First-principles data

| Crystal | Space group | Case | Theory | Result |
|---|---|---|---|---|
| Fe7Ge | C2/m | - | r2SCAN+rVV10 | theoretical density 8.17 g cm⁻³; energy above the convex hull of competing phases -5 meV atom⁻¹; cohesive energy of the solid 4.89 eV atom⁻¹; DOS at EF 0.40 per eV per atom |
| VSeF2 | R-3m | - | r2SCAN+U+rVV10 | theoretical density 4.39 g cm⁻³; energy above the convex hull of competing phases 172 meV atom⁻¹; DOS at EF 0.07 per eV per atom |
| AlCo2La | Pmmn | no spin | r2SCAN meta-GGA | theoretical density 6.33 g cm⁻³; cohesive energy of the solid 4.32 eV atom⁻¹; DOS at EF 1.604 per eV per atom |
| Sn3Rh3Fe2Ti2Zr | P3m1 | - | r2SCAN meta-GGA | theoretical density 8.69 g cm⁻³; energy above the convex hull of competing phases 55 meV atom⁻¹; cohesive energy of the solid 5.15 eV atom⁻¹; DOS at EF 0.54 per eV per atom |
| GaMn2LuGe | I4mm | - | r2SCAN meta-GGA | theoretical density 8.11 g cm⁻³; cohesive energy of the solid 3.98 eV atom⁻¹; DOS at EF 0.489 per eV per atom |
| LiO2 | Fdd2 | no spin | r2SCAN meta-GGA | theoretical density 2.52 g cm⁻³; cohesive energy of the solid 3.36 eV atom⁻¹ |
| Ir5Ni5Ba7Rb3O30 | P3m1 | - | r2SCAN meta-GGA | theoretical density 7.26 g cm⁻³; energy above the convex hull of competing phases 23 meV atom⁻¹; cohesive energy of the solid 4.90 eV atom⁻¹; DOS at EF 0.19 per eV per atom |
| CoC | P63/mmc | - | r2SCAN+rVV10 | theoretical density 7.43 g cm⁻³; energy above the convex hull of competing phases 596 meV atom⁻¹; cohesive energy of the solid 5.75 eV atom⁻¹; DOS at EF 0.36 per eV per atom |